{"compound": "Langmuir–Hinshelwood step Rh(CH₂CHCH₂)₃* + H* → Rh(CH₂CHCH₂)₂* + CH₃CHCH₂* on the (111) surface of Rh precovered with 5.1 H per nm²", "system": "in-plane cell area 1.57 nm²", "method": "harmonic transition-state theory on r2SCAN+rVV10//rev-vdW-DF2", "remark": "the same calculation in rev-vdW-DF2 missed its lab check on clean surfaces' barriers; a lower path, on which other bonds change too, may exist; the path may rise further; only an estimate, as no saddle converged; the slab's lower magnetic state isn't used; may be too fast, as any rise to the separated fragments isn't counted", "log10 k_fwd (s⁻¹ per site, unit coverages) at 200 °C": 5.5, "log10 k_fwd (s⁻¹ per site, unit coverages) at 300 °C": 6.6, "log10 k_fwd (s⁻¹ per site, unit coverages) at 400 °C": 7.4}
{"compound": "loss of one Cl atom from adsorbed MoOCl₄ to the Mo(321) surface, leaving MoOCl₃* and Cl*, at a silicon precoverage of 5.4 atoms per nm²", "system": "in-plane cell area 1.11 nm²", "method": "harmonic transition-state theory on r2SCAN+rVV10//rev-vdW-DF2", "remark": "the same calculation in rev-vdW-DF2 missed its lab check on clean surfaces' barriers; it may split as it lands; may be too fast, as any rise to the separated fragments isn't counted; further bonds break past the saddle", "200 °C forward rate constant, log10(k/s⁻¹)": 11.4, "300 °C forward rate constant, log10(k/s⁻¹)": 11.6, "400 °C forward rate constant, log10(k/s⁻¹)": 11.8}
{"compound": "O₂* → 2 O* over dmpd-covered Ru(101̄5) at a dmpd density of 1.2 nm⁻²", "system": "1.69 nm² cell, dmpd: 2,4-dimethylpentadienyl", "method": "harmonic transition-state theory on RPBE//rev-vdW-DF2", "remark": "an adsorbed state may be short-lived; it may split as it lands", "200 °C forward rate constant, log10(k/s⁻¹)": 12.9, "300 °C forward rate constant, log10(k/s⁻¹)": 12.9, "400 °C forward rate constant, log10(k/s⁻¹)": 13.0}
{"compound": "step CH₃OH* → CH₃O* + H* on hfac-precovered Ir(211) (1.6 hfac/nm²)", "system": "1.82 nm² cell, hfac: hexafluoroacetylacetonate", "method": "harmonic transition-state theory on rev-vdW-DF2", "remark": "this method missed its lab check on clean surfaces' barriers", "200 °C forward rate constant, log10(k/s⁻¹)": 5.8, "300 °C forward rate constant, log10(k/s⁻¹)": 7.1, "400 °C forward rate constant, log10(k/s⁻¹)": 8.0, "base-10 logarithm of the per-site reverse rate constant in s⁻¹ at 300 °C and unit coverages": 3.1}
{"compound": "the reaction AlH3(N(CH3)3)* → AlH3* + N(CH3)3* on Al-terminated RuAl(100) precovered with 22.3 Ru per nm²", "system": "1.07 nm² cell", "method": "harmonic transition-state theory on optB88-vdW//rev-vdW-DF2", "remark": "the same calculation in rev-vdW-DF2 missed its lab check on clean surfaces' barriers; a bond is so stretched that an adsorbate may be little more than its pieces; the program warned about an electronic state; a pose with a barely broken bond is lower; an adsorbed state may be short-lived; it may split as it lands; the layer has a lower arrangement that the search missed; the layer is metastable; may be too fast, as any rise to the separated fragments isn't counted", "200 °C forward rate constant, log10(k/s⁻¹)": -3.9, "300 °C forward rate constant, log10(k/s⁻¹)": -0.9, "400 °C forward rate constant, log10(k/s⁻¹)": 1.2}
{"compound": "reaction Cu(P(CH3)3)(acac)* → Cu(CH3C(O)CHC(CH2)O)(P(CH3)3)* + H* on Al-terminated θ-CuAl2(001) precovered with 1.6 acac per nm²", "system": "1.83 nm² cell, acac: acetylacetonate", "method": "harmonic transition-state theory on optB88-vdW//rev-vdW-DF2", "remark": "the same calculation in rev-vdW-DF2 missed its lab check on clean surfaces' barriers; the surface itself rearranges; an adsorbed state may be short-lived; it may split as it lands; may be too fast, as any rise to the separated fragments isn't counted", "200 °C forward rate constant, log10(k/s⁻¹)": -3.5, "300 °C forward rate constant, log10(k/s⁻¹)": -0.6, "400 °C forward rate constant, log10(k/s⁻¹)": 1.4}
{"compound": "reaction AlH2(dmap)* → AlH(dmap)* + H* on Al-terminated NiAl(100)", "system": "dmap: 1-dimethylamino-2-propoxide", "method": "harmonic transition-state theory on RPBE//rev-vdW-DF2", "200 °C forward rate constant, log10(k/s⁻¹)": 8.2, "300 °C forward rate constant, log10(k/s⁻¹)": 9.2, "400 °C forward rate constant, log10(k/s⁻¹)": 9.8, "base-10 logarithm of the per-site reverse rate constant in s⁻¹ at 300 °C and unit coverages": 9.0, "log10 of the reactive uptake coefficient per gas-surface collision at T = 300 °C": 0.0}